Calculated properties

GaN, complex of Mn on the Ga site and a N interstitial, in its lowest form at each charge by DFT-r2SCAN (remark: not checked against measurements) => lowest principal value of the elastic dipole (positive if it expands the crystal) (charge -1, Fermi level at the valence band top) 11.7 eV, middle principal value of the elastic dipole (positive if it expands the crystal) (charge -1, Fermi level at the valence band top) 13.6 eV, highest principal value of the elastic dipole (positive if it expands the crystal) (charge -1, Fermi level at the valence band top) 15.5 eV
alpha-Al₂O₃ (R3̄c, no. 167), complex of Ge on the Al site and Mg on the Al site, in its lowest form at each charge by DD-r2SCAN (remark: the supercell may bias an open shell's anisotropy; not checked against measurements) => lowest principal value of the elastic dipole (positive if it expands the crystal) (charge +1, Fermi level at the valence band top) 5.6 eV, middle principal value of the elastic dipole (positive if it expands the crystal) (charge +1, Fermi level at the valence band top) 10.2 eV, highest principal value of the elastic dipole (positive if it expands the crystal) (charge +1, Fermi level at the valence band top) 17.2 eV
GaAs, complex of As on the Ga site and Be on the Ga site, in its lowest form at each charge by DFT-r2SCAN => lowest principal value of the elastic dipole (positive if it expands the crystal) (charge -1, Fermi level at the valence band top) -1.8 eV, middle principal value of the elastic dipole (positive if it expands the crystal) (charge -1, Fermi level at the valence band top) -1.3 eV, highest principal value of the elastic dipole (positive if it expands the crystal) (charge -1, Fermi level at the valence band top) 0.8 eV
BN (F-43m), interstitial Zn, in the lowest form on its migration path by DFT-r2SCAN (remark: not checked against measurements) => lowest principal value of the elastic dipole (positive if it expands the crystal) (charge 0) 37.0 eV, middle principal value of the elastic dipole (positive if it expands the crystal) (charge 0) 42.9 eV, highest principal value of the elastic dipole (positive if it expands the crystal) (charge 0) 72.6 eV